HSE run on In₄SbP₃ [P-43m, no. 215] finished: calculated minimum direct energy gap = 0.778 eV
r2SCAN+D3(BJ) run on PbHgSeTe [P6₃mc, no. 186], +0.8% biaxial strain in the (0001) plane finished: calculated minimum direct energy gap = 0.688 eV